DFT results

## Fe8Sn2B3 in Pmmn, 119Sn Mössbauer spectrum
r2SCAN results
isomer shift (IS) at the Sn site relative to CaSnO3 or SnO2: 1.62 mm/s
quadrupole splitting (QS) at the Sn site: -1.10 mm/s
EFG tensor eigenvalue Vzz for Sn: 11.9 ×10²¹ V/m²
asymmetry parameter η of the Sn EFG tensor: 0.85

## Sr2Pd3Ga4Sn in P-4m2, 119Sn Mössbauer spectrum
r2SCAN results
isomer shift (IS) at the Sn site relative to CaSnO3 or SnO2: 1.85 mm/s
quadrupole splitting (QS) at the Sn site: 0.87 mm/s
EFG tensor eigenvalue Vzz for Sn: -10.5 ×10²¹ V/m²
asymmetry parameter η of the Sn EFG tensor: 0.00

## orthorhombic SrSnO3 in Cmcm, Sn-119 Mossbauer data
r2SCAN results
isomer shift (IS) at the Sn site relative to CaSnO3 or SnO2: 0.22 mm/s
quadrupole splitting (QS) at the Sn site: -0.58 mm/s
EFG tensor eigenvalue Vzz for Sn: 6.77 ×10²¹ V/m²
asymmetry parameter η of the Sn EFG tensor: 0.42

## monoclinic ordered BaPt3Sn0.5Ge0.5 in C2/m, Sn-119 Mossbauer data
r2SCAN results
isomer shift (IS) at the Sn site relative to CaSnO3 or SnO2: 1.49 mm/s
quadrupole splitting (QS) at the Sn site: 1.22 mm/s
EFG tensor eigenvalue Vzz for Sn: -14.7 ×10²¹ V/m²
asymmetry parameter η of the Sn EFG tensor: 0.02

## monoclinic SrAg2SnSe2S2 in C2, Sn-119 Mossbauer data
r²SCAN+rVV10 results
isomer shift (IS) at the Sn site relative to CaSnO3 or SnO2: 1.48 mm/s
quadrupole splitting (QS) at the Sn site: -0.15 mm/s
EFG tensor eigenvalue Vzz for Sn: 1.81 ×10²¹ V/m²
asymmetry parameter η of the Sn EFG tensor: 0.10

## tetragonal LaInSn2 in P4/mmm, Sn-119 Mossbauer data
r2SCAN results
isomer shift (IS) at the Sn site relative to CaSnO3 or SnO2: 2.43 mm/s
quadrupole splitting (QS) at the Sn site: -1.51 mm/s
EFG tensor eigenvalue Vzz for Sn: 17.7 ×10²¹ V/m²
asymmetry parameter η of the Sn EFG tensor: 0.46

## SnTa2O6 in C2/m, 119Sn Mössbauer spectrum
r2SCAN results
isomer shift (IS) at the Sn site relative to CaSnO3 or SnO2: 4.46 mm/s
quadrupole splitting (QS) at the Sn site: -0.33 mm/s
EFG tensor eigenvalue Vzz for Sn: 3.92 ×10²¹ V/m²
asymmetry parameter η of the Sn EFG tensor: 0.21

## CH3NH3SnBr3 in Pm, 119Sn Mössbauer spectrum
r²SCAN+rVV10 results
isomer shift (IS) at the Sn site relative to CaSnO3 or SnO2: 3.91 mm/s
quadrupole splitting (QS) at the Sn site: 0.28 mm/s
EFG tensor eigenvalue Vzz for Sn: -3.28 ×10²¹ V/m²
asymmetry parameter η of the Sn EFG tensor: 0.32

## cubic AuInSn in F-43m, Sn-119 Mossbauer data
r2SCAN results
isomer shift (IS) at the Sn site relative to CaSnO3 or SnO2: 2.41 mm/s
quadrupole splitting (QS) at the Sn site: 0.00 mm/s

## La5Sn2C2 in Pbam, 119Sn Mössbauer spectrum
r2SCAN results
isomer shift (IS) at the Sn site relative to CaSnO3 or SnO2: 1.92 mm/s
quadrupole splitting (QS) at the Sn site: 0.71 mm/s
EFG tensor eigenvalue Vzz for Sn: -8.11 ×10²¹ V/m²
asymmetry parameter η of the Sn EFG tensor: 0.62

## Zn2InSn2 in P4/mbm, 119Sn Mössbauer spectrum
r2SCAN results
isomer shift (IS) at the Sn site relative to CaSnO3 or SnO2: 2.79 mm/s
quadrupole splitting (QS) at the Sn site: -0.64 mm/s
EFG tensor eigenvalue Vzz for Sn: 7.64 ×10²¹ V/m²
asymmetry parameter η of the Sn EFG tensor: 0.26

## La3Ni2Sn2 in Immm, 119Sn Mössbauer spectrum
r2SCAN results
isomer shift (IS) at the Sn site relative to CaSnO3 or SnO2: 1.83 mm/s
quadrupole splitting (QS) at the Sn site: 0.66 mm/s
EFG tensor eigenvalue Vzz for Sn: -7.90 ×10²¹ V/m²
asymmetry parameter η of the Sn EFG tensor: 0.28

## Cu7Sn in Fm-3m, 119Sn Mössbauer spectrum
r2SCAN results
isomer shift (IS) at the Sn site relative to CaSnO3 or SnO2: 1.44 mm/s
quadrupole splitting (QS) at the Sn site: 0.00 mm/s

## InSnVF6 in P1, 119Sn Mössbauer spectrum
r²SCAN+rVV10 results
isomer shift (IS) at the Sn site relative to CaSnO3 or SnO2: 3.75 mm/s
quadrupole splitting (QS) at the Sn site: 1.35 mm/s
EFG tensor eigenvalue Vzz for Sn: -16.2 ×10²¹ V/m²
asymmetry parameter η of the Sn EFG tensor: 0.20

## tetragonal Li2Sc2IrPdSn2 in P-4m2, Sn-119 Mossbauer data
r2SCAN results
isomer shift (IS) at the Sn site relative to CaSnO3 or SnO2: 1.42 mm/s
quadrupole splitting (QS) at the Sn site: -0.08 mm/s
EFG tensor eigenvalue Vzz for Sn: 0.89 ×10²¹ V/m²
asymmetry parameter η of the Sn EFG tensor: 0.83

## orthorhombic Sc2Zn5Sn in Cmcm, Sn-119 Mossbauer data
r2SCAN results
isomer shift (IS) at the Sn site relative to CaSnO3 or SnO2: 1.70 mm/s
quadrupole splitting (QS) at the Sn site: 0.16 mm/s
EFG tensor eigenvalue Vzz for Sn: -1.87 ×10²¹ V/m²
asymmetry parameter η of the Sn EFG tensor: 0.18

## monoclinic Sr8Ga2Sn in C2/m, Sn-119 Mossbauer data
r2SCAN results
isomer shift (IS) at the Sn site relative to CaSnO3 or SnO2: 1.98 mm/s
quadrupole splitting (QS) at the Sn site: -0.63 mm/s
EFG tensor eigenvalue Vzz for Sn: 7.63 ×10²¹ V/m²
asymmetry parameter η of the Sn EFG tensor: 0.03

## monoclinic LiTlSnSe2 in C2/m, Sn-119 Mossbauer data
r²SCAN+rVV10 results
isomer shift (IS) at the Sn site relative to CaSnO3 or SnO2: 3.02 mm/s
quadrupole splitting (QS) at the Sn site: 1.04 mm/s
EFG tensor eigenvalue Vzz for Sn: -12.5 ×10²¹ V/m²
asymmetry parameter η of the Sn EFG tensor: 0.13

## orthorhombic Ti3Ru4Sn in Pmmm, Sn-119 Mossbauer data
r2SCAN results
isomer shift (IS) at the Sn site relative to CaSnO3 or SnO2: 1.22 mm/s
quadrupole splitting (QS) at the Sn site: 0.83 mm/s
EFG tensor eigenvalue Vzz for Sn: 8.70 ×10²¹ V/m²
asymmetry parameter η of the Sn EFG tensor: 1

## orthorhombic RaSr3Sn4O12 in Amm2, Sn-119 Mossbauer data
r2SCAN results
isomer shift (IS) at the Sn site relative to CaSnO3 or SnO2: 0.04 mm/s
quadrupole splitting (QS) at the Sn site: -0.08 mm/s
EFG tensor eigenvalue Vzz for Sn: 0.84 ×10²¹ V/m²
asymmetry parameter η of the Sn EFG tensor: 0.71

## trigonal TlNpSnBr6 in P-31c, Sn-119 Mossbauer data
r2SCAN results
isomer shift (IS) at the Sn site relative to CaSnO3 or SnO2: 4.24 mm/s
quadrupole splitting (QS) at the Sn site: -0.01 mm/s
EFG tensor eigenvalue Vzz for Sn: 0.121 ×10²¹ V/m²
asymmetry parameter η of the Sn EFG tensor: 0.00

## rhombohedral Ag2HgSnBr6 in R3, Sn-119 Mossbauer data
r²SCAN+rVV10 results
isomer shift (IS) at the Sn site relative to CaSnO3 or SnO2: 4.15 mm/s
quadrupole splitting (QS) at the Sn site: -0.11 mm/s
EFG tensor eigenvalue Vzz for Sn: 1.33 ×10²¹ V/m²
asymmetry parameter η of the Sn EFG tensor: 0.00

## Cu5Sn in C2/m, 119Sn Mössbauer spectrum
r2SCAN results
isomer shift (IS) at the Sn site relative to CaSnO3 or SnO2: 1.54 mm/s
quadrupole splitting (QS) at the Sn site: 0.28 mm/s
EFG tensor eigenvalue Vzz for Sn: -3.10 ×10²¹ V/m²
asymmetry parameter η of the Sn EFG tensor: 0.69

## monoclinic Cu2ZnSnTe2Se2 in C2, Sn-119 Mossbauer data
r²SCAN+rVV10 results
isomer shift (IS) at the Sn site relative to CaSnO3 or SnO2: 2.01 mm/s
quadrupole splitting (QS) at the Sn site: -0.22 mm/s
EFG tensor eigenvalue Vzz for Sn: 2.31 ×10²¹ V/m²
asymmetry parameter η of the Sn EFG tensor: 0.96

## Ag2SnSeS2 in Cmc21, 119Sn Mössbauer spectrum
r²SCAN+rVV10 results
isomer shift (IS) at the Sn site relative to CaSnO3 or SnO2: 1.59 mm/s
quadrupole splitting (QS) at the Sn site: 1.03 mm/s
EFG tensor eigenvalue Vzz for Sn: -11.6 ×10²¹ V/m²
asymmetry parameter η of the Sn EFG tensor: 0.65

## Na2PuSnTe4 in P2/m, 119Sn Mössbauer spectrum
r²SCAN+rVV10 results
isomer shift (IS) at the Sn site relative to CaSnO3 or SnO2: 2.92 mm/s
quadrupole splitting (QS) at the Sn site: -0.16 mm/s
EFG tensor eigenvalue Vzz for Sn: 1.90 ×10²¹ V/m²
asymmetry parameter η of the Sn EFG tensor: 0.13

## rhombohedral In4Sn2Bi in R-3m, Sn-119 Mossbauer data
r2SCAN results
isomer shift (IS) at the Sn site relative to CaSnO3 or SnO2: 2.94 mm/s
quadrupole splitting (QS) at the Sn site: 0.05 mm/s
EFG tensor eigenvalue Vzz for Sn: -0.60 ×10²¹ V/m²
asymmetry parameter η of the Sn EFG tensor: 0.00

## hexagonal Zr6AlSn2 in P-62m, Sn-119 Mossbauer data
r2SCAN results
isomer shift (IS) at the Sn site relative to CaSnO3 or SnO2: 1.71 mm/s
quadrupole splitting (QS) at the Sn site: -0.96 mm/s
EFG tensor eigenvalue Vzz for Sn: 11.6 ×10²¹ V/m²
asymmetry parameter η of the Sn EFG tensor: 0.00

## orthorhombic K2SnP2 in Ibam, Sn-119 Mossbauer data
r²SCAN+rVV10 results
isomer shift (IS) at the Sn site relative to CaSnO3 or SnO2: 1.56 mm/s
quadrupole splitting (QS) at the Sn site: 0.14 mm/s
EFG tensor eigenvalue Vzz for Sn: -1.59 ×10²¹ V/m²
asymmetry parameter η of the Sn EFG tensor: 0.46

## tetragonal SrZn2Sn2 in I4/mmm, Sn-119 Mossbauer data
r2SCAN results
isomer shift (IS) at the Sn site relative to CaSnO3 or SnO2: 2.24 mm/s
quadrupole splitting (QS) at the Sn site: 1.49 mm/s
EFG tensor eigenvalue Vzz for Sn: -18.0 ×10²¹ V/m²
asymmetry parameter η of the Sn EFG tensor: 0.00

## Ca2YSnO in P4/mmm, 119Sn Mössbauer spectrum
r2SCAN results
isomer shift (IS) at the Sn site relative to CaSnO3 or SnO2: 1.63 mm/s
quadrupole splitting (QS) at the Sn site: 0.11 mm/s
EFG tensor eigenvalue Vzz for Sn: -1.34 ×10²¹ V/m²
asymmetry parameter η of the Sn EFG tensor: 0.00

## Ti3SnO7 in P21/m, 119Sn Mössbauer spectrum
r2SCAN results
isomer shift (IS) at the Sn site relative to CaSnO3 or SnO2: 3.84 mm/s
quadrupole splitting (QS) at the Sn site: 1.83 mm/s
EFG tensor eigenvalue Vzz for Sn: -21.7 ×10²¹ V/m²
asymmetry parameter η of the Sn EFG tensor: 0.31